formula & space group & system & functional & remark & surface energy σ [J/m²] \\
\hline
HfZr₂ & Cmcm & (311) face & r²SCAN & - & 1.82 \\
Al₂CS & P-4m2 & (001) face & r²SCAN & may be polar & 2.53 \\
Ni(NO₃)₂ & I4₁/a & (101) face & r²SCAN+U+rVV10 & - & 0.21 \\
Rb₂GeBr₄ & Pnma & (103) face & r²SCAN & - & 0.13 \\
Nb₄CN₂ & I4/mmm & (100) face & GGA-PBEsol & - & 1.86 \\
ScZr2Ge3 & Cmcm & (001) surface & r²SCAN & - & 1.35 \\
ordered Ta₀.₅Nb₀.₅C & P6₃/mmc & (10-12) face & r²SCAN & - & 2.35 \\
Y₂CdSe₄ & Pnma & (210) face & r²SCAN+rVV10 & - & 0.76 \\
VReSi₄ & P2₁/m & (101) face & r²SCAN & - & 2.22 \\
LaIrO₃ & Pnma & (100) face & r²SCAN & - & 1.49 \\
D022 TaNi₃ & I4/mmm & (112) face, no spin & r²SCAN & - & 2.57 \\
Hf₂V₃Si & P6₃/mmc & (10-12) face & r²SCAN & - & 2.25 \\
BaCuInS₃ & Pna2₁ & (111) face & r²SCAN+rVV10 & - & 0.51 \\
Ga₂S₃ & I4₁/amd & (112) face & r²SCAN & - & 0.28 \\
Sr2As7I & P213 & (210) surface & r²SCAN & perhaps lowered by a distortion & 0.29 \\
Pt₄CuAg₃ & P2/m & (10-1) face & r²SCAN+rVV10 & - & 1.77 \\
ScPd7 & Fm-3m & (100) surface & r²SCAN & - & 1.73 \\
Ir₃BeGa₂ & P4mm & (001) face & r²SCAN & - & 1.78 \\
IrAg₁₂Au₇Zn₈ & R3m & (10-11) face & r²SCAN & - & 1.00 \\
Y₄PdGa₁₂ & Im-3m & (110) face & r²SCAN & - & 1.11 \\
Sc₂ZrRe₃Os₂ & R-3m & (01-11) face & r²SCAN & - & 2.75 \\
PdPt₅ & C2/m & (100) face & r²SCAN & - & 1.66 \\
Ba₂LaBO₅ & I4/mcm & (211) face & r²SCAN & perhaps lowered by a distortion & 0.41 \\
ordered W₀.₅Mo₀.₅B₄ & P-6m2 & (20-21) face & r²SCAN & - & 2.98 \\
Zn₂₄S₂₃ & Cm & (110) face & r²SCAN & - & 0.74 \\
W₂Pt₂C & P6₃/mmc & (0001) face & r²SCAN & - & 1.80 \\
NaLiSb₂Se₄ & Imma & (100) face & r²SCAN+rVV10 & - & 0.40 \\
LiC2 & P6/mmm & (11-21) surface & r²SCAN & perhaps lowered by a distortion & 0.33 \\
In₁₈WN₂₀ & Pmn2₁ & (100) face & r²SCAN & - & 1.45 \\
La₂CoO₄ & I4/mmm & (103) face & r²SCAN & - & 0.79 \\
NiIrGe₂ & P2₁ & (100) face, no spin & r²SCAN+rVV10 & - & 0.81 \\
ScTi8O6 & P2/c & (100) surface & r²SCAN & - & 1.67 \\